Compound  Symmetry  Case  Functional  Surface energy [J/m2]
Al3Pt4Sc2  #64  (010) surface plane  DFT (r2SCAN)  1.58